First-principles data

CdCuLaAs2 (P3m1)
functional: vdW-DF2
formation enthalpy: -0.7 eV per atom

C14H14N4O6 (P-1)
functional: PBEsol+D3(BJ)
calculated minimum direct band gap: 1.755 eV

Sc3TaCo4 (P4/mmm), +2% biaxial strain in the (001) plane
functional: LDA
average DOS within approximately ±0.2 eV of the Fermi level: 0.983 states/eV per atom

HgCu2SiSeS2Te (Cm)
functional: HSE
cell volume per atom: 22 Å^3/atom

C20H28Br2O4 (P21/c)
functional: rVV10
remark: doubtful
a-axis lattice constant: 6.986 Å

Cr2Ti2CN3 (Cmm2)
functional: MACE-MPA-0 (machine-learned potential)
cell volume per atom: 9 Å^3/atom

NiPt2Zr3Ge3 (P3m1)
functional: HSE
calculated minimum direct band gap: 1.805 eV
mh* (harmonic average over directions): 0.425 m₀

U4Te3O4 (I4/mmm), uniaxial strain ε = +4.5% along [001]
functional: GGA-PBEsol
remark: doubtful
average DOS within approximately ±0.4 eV of the Fermi level: 1.770 states/eV per atom
spin polarization around the Fermi energy: 93.44 %

C6F8O4 (P-1), under 1.5 GPa pressure
functional: rVV10
calculated E_gap: 3.0 eV

Sn3CuO4 (P4mm)
functional: N12
average DOS within approximately ±0.4 eV of the Fermi level: 0.239 states/eV per atom

NbHf2Te6 (P-31m), ordered P-31m structure with 33% unlike-atom pairs
functional: HSE06+D3(BJ)
calculated E_gap: 0.0 eV

AlB2-type HfB2, uniaxial strain ε = +2% along [0001]
functional: TPSS
average DOS within approximately ±0.2 eV of the Fermi level: 0.101 states/eV per atom
strain energy: 5.010 meV atom⁻¹
applied uniaxial stress (σ > 0 for tension): 8.200 GPa

ordered RhAsTe0.75Se0.25 (R3)
functional: GGA-PBEsol
formation enthalpy: -0.5 eV per atom

hexagonal diamond Si (P63/mmc)
functional: PET-MAD-S 1.6 (machine-learned potential)
relative energy vs. the P43212 polymorph: -229.6 meV atom⁻¹

cubic Laves phase Fe2Zr, in the unit cell of NpFe2
functional: PBEsol+DMFT
calculated E_gap: 0.0 eV

BiCuCa (P4/nmm)
functional: HSE
remark: doubtful: it includes the strain energy of another functional's geometry
formation enthalpy: -0.6 eV per atom